{"compound": "C8H32Mg2N2O24", "space_group": "P-1, No. 2", "method": "r2SCAN+rVV10", "hole band mass in a direction inclined at 2° to [100] [m₀]": 9.2, "hole effective mass at 12° from the b axis [m₀]": 32}
{"compound": "C6H5NO4S", "space_group": "P2_1/c, No. 14", "method": "r2SCAN+rVV10", "m_h* (∥ a) [m₀]": 1.2, "hole effective mass along b [m₀]": 2.5}
{"compound": "CuCd3Br8", "space_group": "C2/m", "method": "r2SCAN+rVV10", "effective mass of holes at 4° to the bc-plane normal [m₀]": 2.4, "hole effective mass along b [m₀]": 4.3, "hole band mass in a direction inclined at 4° to [001] [m₀]": 4.4}
{"compound": "cesium copper palladium oxide (Cs2CuPdO4)", "space_group": "Amm2, No. 38", "method": "r2SCAN", "m_h* (∥ a) [m₀]": 16, "hole effective mass along b [m₀]": 20, "m_h* along c [m₀]": 25}
{"compound": "CaTa2O(P4O13)(P2O7)", "space_group": "C2/m", "method": "r2SCAN", "hole effective mass along b [m₀]": 1.7, "effective mass of holes at 15° to the bc-plane normal [m₀]": 49}
{"compound": "TlHPO3", "space_group": "P21/c", "method": "r2SCAN", "effective mass of holes at 13° to the bc-plane normal [m₀]": 1.3, "hole band mass in a direction inclined at 13° to [001] [m₀]": 1.7, "hole effective mass along b [m₀]": 4.3}
{"compound": "RbAu4TlP2", "space_group": "I-4", "method": "r2SCAN+rVV10", "ab-plane hole mass [m₀]": 1.3, "m_h* along c [m₀]": 1.0}
{"compound": "RaLaFeO4", "space_group": "I4mm", "method": "r2SCAN+U", "ab-plane hole mass [m₀]": 0.55}
{"compound": "O6RhSbSr", "space_group": "P312, No. 149", "method": "r2SCAN", "ab-plane hole mass [m₀]": 1.4, "m_h* along c [m₀]": 31}
{"compound": "TlAcTe2", "space_group": "R-3m", "method": "r2SCAN+rVV10", "ab-plane hole mass [m₀]": 0.32, "m_h* along c [m₀]": 0.29}
{"compound": "AgGeSbO5", "space_group": "C2/c", "method": "r2SCAN", "effective mass of holes at 2° to the bc-plane normal [m₀]": 4.5, "hole effective mass along b [m₀]": 6.0, "hole band mass in a direction inclined at 2° to [001] [m₀]": 22}
{"compound": "intermetallic Cs3Ag3Bi2", "space_group": "R-3m, No. 166", "method": "r2SCAN+rVV10", "ab-plane hole mass [m₀]": 0.75, "m_h* along c [m₀]": 0.81}
{"compound": "rubidium potassium palladium oxide (Rb2K2PdO4)", "space_group": "C2/m, No. 12", "method": "r2SCAN", "m_h* (∥ a) [m₀]": 9.1, "hole effective mass along b [m₀]": 17}
{"compound": "C16H13F6N5O", "space_group": "P1, No. 1", "method": "r2SCAN+rVV10", "hole band mass in a direction inclined at 11° to [100] [m₀]": 1.3, "hole effective mass at 13° from the b axis [m₀]": 5.1}
{"compound": "gallium zirconium molybdenum oxide (GaZrMoO6)", "space_group": "P4_2nm, No. 102", "method": "r2SCAN+U", "ab-plane hole mass [m₀]": 6.7, "m_h* along c [m₀]": 6.7}
{"compound": "PrScS3", "space_group": "Pnma", "method": "r2SCAN", "hole effective mass along b [m₀]": 0.34, "m_h* along c [m₀]": 1.3, "m_h* (∥ a) [m₀]": 1.5}
{"compound": "Hf2(PO4)2(SO4)", "space_group": "Cc", "method": "r2SCAN", "m_h* along c [m₀]": 2.4, "hole effective mass along b [m₀]": 18}
{"compound": "C2H6Ag2N12", "space_group": "C2/c", "method": "r2SCAN+rVV10", "hole band mass in a direction inclined at 20° to [001] [m₀]": 1.3, "effective mass of holes at 20° to the bc-plane normal [m₀]": 2.1, "hole effective mass along b [m₀]": 3.1}
{"compound": "Ac2GeI2", "space_group": "P-3m1, No. 164", "method": "r2SCAN+rVV10", "ab-plane hole mass [m₀]": 0.63, "m_h* along c [m₀]": 26}
{"compound": "INa2O6Y", "space_group": "P2_1/c, No. 14", "method": "r2SCAN", "effective mass of holes at 25° to the bc-plane normal [m₀]": 6.1, "hole effective mass along b [m₀]": 9.0, "m_h* at 5° from [10−1] [m₀]": 23}
{"compound": "BC2F2LiO4", "space_group": "Cmcm, No. 63", "method": "r2SCAN", "m_h* along c [m₀]": 1.9, "hole effective mass along b [m₀]": 26}
{"compound": "sodium lithium lead chloride (NaLiPbCl4)", "space_group": "Imma, No. 74", "method": "r2SCAN+rVV10", "m_h* along c [m₀]": 0.75, "m_h* (∥ a) [m₀]": 2.5, "hole effective mass along b [m₀]": 2.8}
{"compound": "Ag2GeHgSe2Te2", "space_group": "Fmm2, No. 42", "method": "HSE06+SOC", "effective mass of holes [m₀]": 0.35, "effective mass of holes m_h along the lowest-mass direction [m₀]": 0.16, "hole effective mass along the heaviest direction [m₀]": 1.8, "density-of-states mass m_d* for holes [m₀]": 0.35, "effective density of states in the valence band at room temperature [cm^-3]": 5.2e+18}
{"compound": "PtSO4", "space_group": "Cc", "method": "r2SCAN+rVV10", "hole effective mass along b [m₀]": 5.9, "hole band mass in a direction inclined at 3° to [100] [m₀]": 6.0, "hole effective mass at 3 degrees from the direction perpendicular to the ab plane [m₀]": 36}